Calculated properties

[r2SCAN+rVV10] Rb3SmP2S8 (P21): formation energy per atom = -1.27 eV/atom
[r2SCAN meta-GGA] V4Pd5 (Immm, orthorhombic): volumetric mass density = 9.33 g/cc, ΔE vs. competing phases = 23 meV per atom, crystal binding energy relative to isolated atoms = 4.60 eV/atom, total density of states (TDOS) at E_F = 0.94 per eV per atom
[r2SCAN meta-GGA] NaBa3VO6 (R-3c): K_0 = 95 GPa
[r2SCAN meta-GGA] Zn4Se3S (I-42m): magnetic moment = 0.00 μB per atom
[r2SCAN meta-GGA] PbGe7 (P-43m), (100) surface: work function Φ = 4.45 eV
[r2SCAN meta-GGA] Pt7Ag3 (Amm2, orthorhombic): mean atomic volume = 15.8 Å³ per atom
[r2SCAN+rVV10] Sc2Au2Sn (P4/mbm, tetragonal): mean atomic volume = 20.1 Å³ per atom
[r2SCAN meta-GGA] Hf2Ta2C3 (R-3m, rhombohedral): mean atomic volume = 13.1 Å³ per atom
[r2SCAN meta-GGA] Ni3RhGe4 (Pm, monoclinic): mean E_vac for a set of vacancies = 1.47 eV
[r2SCAN, against HSE06's band edges] δ′-SrSiO3, sodium interstitial: position of the defect's donor level below E_CBM = 0.57 eV, deepest defect transition level, from the nearer of the VBM and CBM = 0.57 eV
[RPBE] ThTc2Si2 (I4/mmm), (001) surface: E_ads(H) from RPBE = -0.23 eV, E_ads(S) from RPBE = -1.70 eV, DFT-RPBE ΔΔE_ads(H − S) = 1.47 eV
[r2SCAN+rVV10, against HSE06's band edges] Mg2Cd3TeS4 (I-4m2), Na on Cd's site: deepest defect transition level, from the nearer of the VBM and CBM = 0.70 eV, depth of the impurity acceptor level above the top of the valence band = 0.70 eV
[DFT (PBEsol)] CoV2Se4 (C2/m): volumetric mass density = 7.07 g/cc, total density of states (TDOS) at E_F = 0.69 per eV per atom
[HSE06 hybrid DFT] AgCd2GaS4 (Pmn21): calculated bandgap energy = 2.23 eV; vs experimental value: optical gap 2.15 eV (orthorhombic, 300 K)
[DFT (PBEsol)] beta-CuSe: formation energy per atom = -0.11 eV/atom; vs experimental value: formation enthalpy -36.8 kJ/mol (β, 298 K)
[RPA on RPBE's orbitals, for r2SCAN's lowest face] rocksalt ZrP: E_surf (RPA) = 1.04 J m-2
[r2SCAN meta-GGA] beta-Ti3Au (Pm-3n): magnetic moment = 0.00 μB per atom
[r2SCAN meta-GGA] HfTi4N4 (I4/m), (001) surface: E_surf = 1.59 J m-2
[HSEsol] MgCd2O3 (P-3m1, trigonal): calculated bandgap energy = 2.12 eV
[HSE06 with spin-orbit coupling where it matters, over all directions] Bi2Al4O9 (Pbam): m_e* = 0.66 m₀
[the study of a defect (r2SCAN+rVV10, along one configuration coordinate)] Au2(SeO3)2(SeO4) (Cmc2_1, orthorhombic), phosphorus incorporated on the selenium sublattice: defect emission linewidth (FWHM) at T = 300 K = 0.42 eV, HR factor of the defect = 15.1
[r2SCAN meta-GGA] Ba2Sb2O5 (Pnma, orthorhombic): shear modulus = 20 GPa, Young modulus = 52 GPa
[r2SCAN meta-GGA] Zr8O3N2 (C2/m, monoclinic): formation energy per atom = -1.93 eV/atom
[r2SCAN meta-GGA] Hf3Ru4In (R-3m), (01-18) surface: E_surf = 2.38 J m-2